Calculated properties

Calculations on Al2SbAs (P-6m2) (3 + 3 superlattice) with r²SCAN yield a ρ of 5.021 g/cc, a mean nearest-neighbour distance of 2.708 angstrom, a lattice parameter a of 3.849 angstrom, a unit-cell edge length c of 19.38 angstrom, a mean interatomic distance between arsenic and its 6 nearest neighbouring atoms of 2.661 angstrom and a mean interatomic distance between antimony and its 6 nearest neighbouring atoms of 2.840 angstrom.
Calculations on W4Ir2PtAg (Pmm2) with r²SCAN yield a ρ of 19.34 g/cc, a mean nearest-neighbour distance of 2.756 angstrom, a lattice parameter a of 2.763 angstrom, a b-axis lattice constant of 4.488 angstrom, a unit-cell edge length c of 9.850 angstrom and a mean interatomic distance between tungsten and its 12 nearest neighbouring atoms of 2.784 angstrom.
Calculations on ZnMgC (P3m1, no. 156) ((3,3) superlattice) with mTASK yield a harmonic mean of the directional hole effective masses of 0.151 m0.
With r²SCAN, we obtain for Cu2Al2Rh (P4/n, no. 85) ((2,2) superlattice) a cell volume per atom of 13.1 Å³ per atom.